Calculated properties

crystal & space group & case & functional & remark & result \\
\hline
ordered CdS$_{0.625}$Se$_{0.125}$Te$_{0.25}$ & Pmm2 & neutral Cd-site vacancy (V$_{\mathrm{Cd}}$) (site 1 of 6), 32-atom cell & HSEsol & doubtful & calculated maximum bandgap in the neighbourhood of the Fermi energy 0.786 eV \\
Rb3CrH6 & Fm-3m & (110) surface, 12.3 Å film & HSE06 & - & surface energy γ 0.3 J/m^2 \\